Computed values

silicon-rich hydrogenated amorphous silicon nitride (SiN:H) with 13% H (modelled as Si52N56H16), reaction Si-Si + NH3 → Si-NH2 + H-Si of one molecule with one Si-Si bond, at one 2.37 Å bond picked for a low product, with the attacked Si bonded to 3 N and 1 Si, and the leaving Si to 3 N and 1 Si at angles of 98°, 98° and 117° to the bond
functional: r2SCAN+rVV10
remark: the glass is a bond-switching model
zero-point correction to the reaction energy (from the free gas and the empty glass): 0.04 eV

bare hexagonal La2O3(0001), etch step *La + *OH + HBr(g) → *La-Br + H2O(g) (HBr turning OH into H2O; once the site has reacted with 1 HBr), 1.20 nm² cell
functional: r2SCAN+rVV10
zero-point correction to the reaction energy (from the separated reactants to the separated products): 0.08 eV

otherwise clean Ge(001)-2×1, reaction SbH2* → SbH* + H* (decomposition of an adsorbed fragment; the group's H moves to a surface Ge atom that is two bonds from its site, and its Sb atom bonds to a surface Ge atom that is two bonds from its site) at the two atoms of one dimer (Ge-SbH2 and Ge-H), 2.56 nm² cell
functional: r2SCAN+rVV10
zero-point correction to the reaction energy: 0.01 eV

amorphous Ga2O3, reaction Ga-O + H2S → Ga-SH + H-O of one molecule with one Ga-O bond, at one 1.91 Å bond picked for a low transition state, with the attacked Ga bonded to 5 O, and the leaving O to 3 Ga at angles of 120° and 121° to the bond
functional: r2SCAN+rVV10
remark: a learned potential made the glass; other bonds change too; the attacked bond doesn't fully break
zero-point correction to the reaction energy (from the free gas and the empty glass): 0.18 eV

amorphous Si2N2O, reaction Si-N + HCl → Si-Cl + H-N of one molecule with one Si-N bond, at one 1.72 Å bond picked as typical, with the attacked Si bonded to 4 N, and the leaving N to 3 Si at angles of 118° and 128° to the bond
functional: r2SCAN+rVV10
remark: a learned potential made the glass; other bonds change too; the molecule splits at another bond first; the attacked bond doesn't fully break
zero-point correction to the reaction energy (from the free gas and the empty glass): 0.17 eV

adsorbate-free, TiO2-terminated (001) slab of tetragonal SrTiO3, etch step SOCl2(g) → 2 Cl (each on 1 Ti) + SO (on 2 O and 1 Ti) (SOCl2 breaking its S-Cl bond), 1.21 nm² surface cell
functional: r2SCAN+rVV10
zero-point correction to the reaction energy (from the separated reactants to the product): 0.09 eV

(001) surface of monoclinic HfO2, hydroxylated with 7.6 bridging OH per nm², reaction O-H* + O-TiCl3* → (O)2TiCl2* + HCl (later ligand exchange; following O-H* + TiCl4 → O-TiCl3* + HCl; the grafted Ti is bonded to two O and one OH of the surface), 1.06 nm² supercell
functional: r2SCAN+rVV10
zero-point correction to the reaction energy (to the separated products): -0.12 eV

Pt(111) with 3.7 F/nm² on the terrace, etch step *PtF5 + *F → PtF6(g) (the Pt is an adatom, and takes F from the terrace), 1.07 nm² surface cell
functional: r2SCAN+rVV10
remark: its electronic state is in doubt; the open-shell product is less sure
zero-point correction to the reaction energy (to the separated products): 0.00 eV

C(100)-(2×1):H diamond with one H per dimer C, etch step (*C)CH3 → *CH + CH2(g) (CH2 leaving; once the site has reacted with 2 H2), 1.01 nm² surface cell
functional: r2SCAN+rVV10
remark: may include the relief of strain in an etched pit
zero-point correction to the reaction energy (to the separated products): -0.28 eV

H-saturated 4H-SiC(000-1), where each top C atom holds one H, etch step (*Si)3CH + I(g) → (*Si)3C• + HI(g) (I• taking H), 0.98 nm² surface cell
functional: r2SCAN+rVV10
remark: on the hexagonally stacked one of this polytype's two terraces; without the halogen atom's spin-orbit coupling
zero-point correction to the reaction energy (from the separated reactants to the separated products): -0.15 eV

clean AlAs(001)-c(4×4)β, reaction AsH3(g) → AsH2* + H* (dissociative adsorption) at the two atoms of one dimer (bare As and bare As), the dimer is the middle one of its block, 1.28 nm² cell
functional: r2SCAN+rVV10
remark: other bonds change too
zero-point correction to the reaction energy (from the separated reactants to the product): 0.03 eV

H-free a-SiO_xC_y with 9 at.% C (cell composition Si42C10O64), reaction Si-C + HBr → Si-Br + H-C of one molecule with one Si-C bond, single typical site, bond length 1.89 Å, target Si coordination: 3 O and 1 C, leaving C coordination: 4 Si, angles to the bond at C: 107°, 114°, 117°
functional: r2SCAN+rVV10
remark: the glass is a bond-switching model; the molecule splits at another bond first
zero-point correction to the reaction energy (from the free gas and the empty glass): 0.16 eV

H-terminated Si(110) (one H per surface Si atom), etch step (*Si)SiF3 + HCl(g) → *SiH + SiClF3(g) (HCl breaking the last Si-Si back bond; once the site has reacted with 2 HF), 1.25 nm² surface cell
functional: r2SCAN+rVV10
remark: may include the relief of strain in an etched pit
zero-point correction to the reaction energy (from the separated reactants to the separated products): 0.05 eV

OH-terminated SiO2(101) (α-cristobalite, single silanols, 4.9 OH nm⁻²), etch step (*O)SiCl3 + HCl(g) + H2O(g) → *OH + H2O(g) + SiCl4(g) (HCl breaking the last Si-O back bond, with H2O as the proton's relay; once the site has reacted with 2 HCl), 1.63 nm² surface cell
functional: r2SCAN+rVV10
zero-point correction to the reaction energy (from the separated reactants to the separated products): 0.11 eV